{"compound": "oxygen vacancy in amorphous indium–gallium–zinc oxide (In:Ga:Zn atomic ratio 1:4:1)", "system": "averaged over sites", "method": "DD-PBE0", "remark": "a learned potential made the glass; not checked against measurements; in r2SCAN it would probably ionise first at most sites; a larger cell would probably lower r2SCAN's barrier at most sites", "E_m,min for one vacancy hop, q = 0 [eV]": 2.12}
{"compound": "an interstitial H2 molecule in amorphous In2O3", "system": "mean over sites beside voids", "method": "r²SCAN", "remark": "a learned potential made the glass; not checked against measurements", "lowest single-hop migration barrier of H₂ in charge state 0 [eV]": 0.80, "minimum ΔE‡ for H₂ → M–H + OH in one hop (charge state 0) [eV]": 0.36}
{"compound": "H at an interstitial site in amorphous InGaZnO₄ formed by cooling at 3 K/ps", "system": "average, 3 sites, each with 1 In + 1 Ga around it", "method": "HSE06", "remark": "a learned potential made the glass; not checked against measurements; in r2SCAN it would probably ionise first at some sites; a larger cell would probably lower r2SCAN's barrier at most sites", "ΔE‡ of the lowest-barrier hop from H on metal to hydroxyl, defect charge -1 [eV]": 0.88}
{"compound": "an O vacancy holding one H in amorphous Ga-Zn oxide (Ga:Zn = 1:2)", "system": "mean over sites", "method": "DD-PBE0", "remark": "a learned potential made the glass; not checked against measurements", "ΔE‡ of the lowest-barrier hop from H on metal to hydroxyl, defect charge +1 [eV]": 1.42, "lowest barrier for a single H hop between metal atoms, charge state +1 [eV]": 1.88}
{"compound": "a-In-Ga-Zn-O (In:Ga:Zn = 5:1:3) containing an H_i defect", "system": "averaged over sites", "method": "HSE06", "remark": "a learned potential made the glass; not checked against measurements; in r2SCAN it would probably ionise first at some sites; a larger cell would probably lower r2SCAN's barrier at some sites", "lowest barrier for a single H hop between metal atoms, charge state -1 [eV]": 0.78}
{"compound": "O vacancy holding two H in amorphous In-Zn oxide (In:Zn = 5:1)", "system": "averaged over sites", "method": "HSE06", "remark": "a learned potential made the glass; not checked against measurements", "lowest barrier for a single H hop between metal atoms, charge state 0 [eV]": 0.71}
{"compound": "oxygen vacancy in amorphous indium–gallium–zinc oxide (In:Ga:Zn atomic ratio 5:1:6)", "system": "mean over 8 sampled sites, local environment of O: 2 In + 2 Zn", "method": "HSE06", "remark": "a learned potential made the glass; not checked against measurements", "E_m,min for one vacancy hop, q = +2 [eV]": 0.56}
{"compound": "H_O (one H on an O site) in amorphous In-Ga-Zn oxide with In:Ga:Zn = 1:1:2", "system": "average, 4 sites, each with 2 Ga + 1 Zn around it", "method": "HSE06", "remark": "a learned potential made the glass; not checked against measurements", "ΔE‡ of the lowest-barrier hop from H on metal to hydroxyl, defect charge +1 [eV]": 1.20}
{"compound": "a-In-Ga-Zn-O (In:Ga:Zn = 10:1:1) containing an H_i defect", "system": "averaged over sites", "method": "HISS", "remark": "a learned potential made the glass; not checked against measurements", "minimum activation energy for a single proton jump to another O, charge state +1 [eV]": 0.79}
{"compound": "single H₂ molecule in an interstitial position in amorphous 1:1 In-Zn oxide", "system": "void-adjacent site average", "method": "HSE06", "remark": "a learned potential made the glass; not checked against measurements", "minimum ΔE‡ for H₂ → M–H + OH in one hop (charge state 0) [eV]": 0.42, "lowest single-hop migration barrier of H₂ in charge state 0 [eV]": 1.09}
{"compound": "interstitial H₂ molecule in amorphous In-Ga-Zn oxide (In:Ga:Zn = 2:2:1)", "system": "void-adjacent site average", "method": "DD-PBE0", "remark": "a learned potential made the glass; not checked against measurements", "lowest single-hop migration barrier of H₂ in charge state 0 [eV]": 0.71, "minimum ΔE‡ for H₂ → M–H + OH in one hop (charge state 0) [eV]": 0.71}
{"compound": "O vacancy holding two H in amorphous In-Ga oxide (In:Ga = 2:1)", "system": "averaged over sites", "method": "r²SCAN", "remark": "a learned potential made the glass; not checked against measurements; in r2SCAN it would probably ionise first at most sites", "lowest barrier for a single H hop between metal atoms, charge state 0 [eV]": 0.92}